Crystal	Space group	measured	Method	Calculated least direct gap [eV]
orthorhombic La2Ti2O7	Cmc2_1	La2Ti2O7 (P21): optical gap = 4.0 eV	hybrid DFT (HSE06)	4.62
tetragonal KCO	I4/mmm	-	hybrid DFT (HSE06)	3.62